Within DFT-HSE06, an adsorbed Cl adatom on a free-standing pentagonal PdSe2 sheet one layer thick (remark: such sites, shapes and spins missed their lab check) is found to have a h_Cl above the outer atomic plane (q = 0) of 1.76 Å, a Bader charge on Cl (q = 0) of -0.48 e, a net spin polarization N_↑ − N_↓ in the -1 charge state of 0.0 Bohr magnetons, a distance from Cl to the nearest Se atom, charge state q = -1 of 2.52 Å, a h_Cl above the outer atomic plane (q = -1) of 2.33 Å and a Bader charge on Cl (q = -1) of -0.61 e. free-standing 2H-WSe2 monolayer with an adsorbed Cl atom was studied in DFT-HSE06 (remark: such sites, shapes and spins missed their lab check), where its h_Cl above the outer atomic plane (q = 0) equals 2.51 Å, its Bader charge on Cl (q = 0) equals -0.39 e, its net spin polarization N_↑ − N_↓ in the -1 charge state equals 0.0 Bohr magnetons, its distance from Cl to the nearest Se atom, charge state q = -1 equals 3.13 Å, its h_Cl above the outer atomic plane (q = -1) equals 2.51 Å and its Bader charge on Cl (q = -1) equals -0.76 e. Within DFT-HSE06, an adatom of Cl on free-standing puckered monolayer SnSe (remark: such sites, shapes and spins missed their lab check) is found to have a h_Cl above the outer atomic plane (q = 0) of 2.39 Å, a Bader charge on Cl (q = 0) of -0.63 e, a net spin polarization N_↑ − N_↓ in the -1 charge state of 0.0 Bohr magnetons, a distance from Cl to the nearest Sn atom, charge state q = -1 of 2.49 Å, a h_Cl above the outer atomic plane (q = -1) of 2.80 Å and a Bader charge on Cl (q = -1) of -0.70 e.